Simulation summary

scheelite-type SrWO4
functional: an optimally tuned hybrid with spin-orbit coupling
calculated energy gap: 7.2 eV

cubic Sc3ZrBN3 [Pm-3m]
functional: r2SCAN
calculated energy gap: 0.0 eV